o-HfO2 [Pca21], Zr substitutional on Hf (Zr_Hf), charge -1, spin 1/2, about C1 symmetry, nucleus: O with 3 Hf at 2.03 to 2.16 Å, 3.54 Å from the atom with the most spin by PBEsol on HSE06 geometries (remark: the electron may be partly the host's own) → isotropic hyperfine interaction with the oxygen-17 nucleus -18.7 MHz, electron–nuclear dipolar coupling constant T for ¹⁷O (A∥ = A_iso + 2T) -3.38 MHz, CQ(¹⁷O) 1.52 MHz, Voronoi spin population of the atom 0.052 electrons
theta-Al2O3 [C2/m], Ga on Al's site next to interstitial H, charge 0, spin 1/2, on the Al site with 4 O at a mean 1.77 Å, about C1 symmetry, nucleus: O with 1 H at 1.49 Å and 3 Al at 1.79 to 1.93 Å, 1.49 Å from the atom with the most spin by r2SCAN on HSE06 geometries (remark: this charge is never the stable one; in a test radical the isotropic part was over 25% off the all-electron value) → isotropic hyperfine interaction with the oxygen-17 nucleus -152 MHz, electron–nuclear dipolar coupling constant T for ¹⁷O (A∥ = A_iso + 2T) -32.5 MHz